DFT results

According to LAK ΔSCF on r2SCAN geometries, a Ga atom (neighbours O at 1.86, 1.91, 2.02 and 2.05 Å; H at 1.72 Å; nearest metal Zn at 2.63 Å; 1.72 Å from the defect) at an O vacancy holding one H (charge +1; as H on metal; the missing O was bonded to 1 Ga and 3 Zn; nearest metals Ga at 1.9 Å, Zn at 2.1 Å, Zn at 2.7 Å, Zn at 3.3 Å and Zn at 3.4 Å) in InGaZnO₄ in a low-density amorphous state at 5.53 g/cm³ (remark: not checked against measurements; a learned potential made the glass; without the cell's charged background, about 0.2 eV higher per unit of positive charge) has a core-level Ga 2p binding-energy shift (relative to its element's mean in the defect-free film) of 0.30 eV.